Compound & Symmetry & System & Functional & Remark & Total magnetic moment per atom [μ_B/atom] \\
\hline
Ni2 Si2 U1 & No. 129 & - & AM05 & not the ground state & 0.30 \\
Gd1 Pd1 Sn1 & No. 189 & cell parameters taken from GdPdAl & r2SCAN meta-GGA & - & 2.46 \\
Mn3Pd4In & I4/mmm & at 8 GPa & r2SCAN meta-GGA & not the ground state; doubtful: it relaxed to a cell whose proportions differ from the given one's by over 8% & 1.70 \\
W2Ru7Co3 & Pm & - & r2SCAN meta-GGA & - & 0.26 \\